Calculated properties

α-quartz SiO₂(101̄0) covered with vicinal silanols at a density of 7.6 nm⁻², band of the O-H stretch of hydrogen-bonded OH bonded to Hf and Si (the higher in wavenumber of 2 such; one mode per cell) at the reacting site after the step O-H* + HfCl4 → O-HfCl3* + HCl, slab model with a cell area of 1.3 nm² by GGA-PBEsol (remark: not checked against measurements; the product may have lower forms) → infrared intensity I⊥ (per cell, field perpendicular to the surface plane) 160 km/mol